Task: estimate the MACE-MPA-0 (machine-learned potential) result for tungsten trioxide (WO₃) [No. 113] (P = 8 GPa).
Answer: enthalpy difference with respect to the P4/ncc structure 21.36 meV per atom